Formula, Case, Theory, Remark, Result
amorphous oxide with a metal composition of In:Ga:Zn = 4:2:3, "O atom (neighbours Zn at 1.89 Å (which has 4 O), In at 2.04 Å (5 O), In at 2.05 Å (5 O)), pristine, quenched model 3, 1 eV broadening, energies calibrated against the measured ZnO peak", r2SCAN with half a core hole, such values missed their lab check; a learned potential made the glass, peak energy of the O K-edge absorption (5th of 6 peaks) 543.9 eV; peak energy of the O K-edge absorption (6th of 6 peaks) 546.9 eV
low-density amorphous InGaZnO4 (4.75 g/cm³), "O atom (neighbours Ga at 1.82 Å (which has 3 O), Ga at 1.89 Å (4 O), In at 2.22 Å (5 O); 2.98 Å from the defect) at an O vacancy (charge +2; the missing O was bonded to 1 Ga and 2 Zn; nearest metals Ga at 2.5 Å, Zn at 2.8 Å, Zn at 2.9 Å, In at 3.0 Å and Ga at 3.7 Å), 1 eV broadening, energies calibrated against the measured ZnO peak", r2SCAN with half a core hole, such values missed their lab check; a learned potential made the glass, peak energy of the O K-edge absorption (5th of 5 peaks) 543.8 eV
amorphous In-Ga-Zn oxide (In:Ga:Zn = 1:1:4), "O atom (neighbours Zn at 2.01 Å (which has 4 O), In at 2.10 Å (5 O), Zn at 2.10 Å (5 O), In at 2.17 Å (5 O)), defect-free, quenched sample 3, 1 eV broadening, energy scale calibrated to ZnO's measured peak", LAK with a full core hole on r2SCAN geometries, such values missed their lab check; a learned potential made the glass, peak energy of the O K-edge absorption (5th of 5 peaks) 544.9 eV
amorphous oxide with a metal composition of In:Ga:Zn = 2:1:2, "O atom (neighbours Ga at 1.83 Å (which has 4 O), Ga at 1.86 Å (3 O), Zn at 1.93 Å (4 O); 2.71 Å from the defect) at an O vacancy (charge 0; the missing O was bonded to 3 In and 1 Ga; nearest metals Ga at 1.8 Å, In at 2.0 Å, In at 2.4 Å, In at 2.5 Å and Ga at 3.5 Å), 1 eV broadening, energies calibrated against the measured ZnO peak", r2SCAN with half a core hole, such values missed their lab check; a learned potential made the glass, peak energy of the O K-edge absorption (5th of 5 peaks) 547.4 eV
amorphous In-Ga oxide (In:Ga = 1:1), "O atom (neighbours Ga at 2.02 Å (which has 5 O), In at 2.07 Å (5 O), In at 2.10 Å (5 O)), defect-free, quenched sample 1, 1 eV broadening, energy scale calibrated to ZnO's measured peak", r2SCAN with half a core hole, such values missed their lab check; a learned potential made the glass, peak energy of the O K-edge absorption (5th of 5 peaks) 542.2 eV
amorphous oxide with a metal composition of In:Ga:Zn = 4:1:1, "O atom (neighbours In at 2.06 Å (which has 5 O), In at 2.13 Å (5 O), In at 2.21 Å (5 O), In at 2.45 Å (5 O); 2.4 Å from the defect) at an O vacancy (charge +2; the missing O was bonded to 2 In and 2 Ga; nearest metals Ga at 2.2 Å, In at 2.3 Å, In at 2.5 Å, Ga at 2.8 Å and Zn at 3.3 Å), 1 eV broadening, energies calibrated against the measured ZnO peak", r2SCAN with half a core hole, such values missed their lab check; a learned potential made the glass; includes a lasting rearrangement of the glass, peak energy of the O K-edge absorption (5th of 5 peaks) 543.0 eV
amorphous oxide with a metal composition of In:Ga:Zn = 1:3:6, "O atom (neighbours Ga at 1.82 Å (which has 4 O), Zn at 1.90 Å (4 O), Ga at 2.06 Å (5 O)), pristine, quenched model 3, 1 eV broadening, energies calibrated against the measured ZnO peak", LAK with a full core hole on r2SCAN geometries, such values missed their lab check; a learned potential made the glass, peak energy of the O K-edge absorption (5th of 5 peaks) 544.0 eV